DFT results

Q: What does PBE0-D3(BJ) give for the gas-phase reaction HfCl3(hmds) → HfCl3 + hmds (hmds: bis(trimethylsilyl)amido)?
A: The Hf-N distance to the leaving ligand in the reactant is 1.987 Å, the total Wiberg-Mayer bond order to the leaving ligand is 1.09, the relaxed force constant of the bond that breaks is 330 N/m, the Bader charge on the leaving ligand in the reactant is -0.51 e and the electronic dissociation energy to unrelaxed fragments is 526 kJ/mol.

Q: What does PBE0-D3(BJ) give for the gas-phase reaction Hf(OMe)4(py) → Hf(OMe)4 + pyridine (py: pyridine)?
A: The Hf-N distance to the leaving ligand in the reactant is 2.445 Å, the total Wiberg-Mayer bond order to the leaving ligand is 0.28, the relaxed force constant of the bond that breaks is 74 N/m, the Bader charge on the leaving ligand in the reactant is 0.06 e and the electronic dissociation energy to unrelaxed fragments is 109 kJ/mol.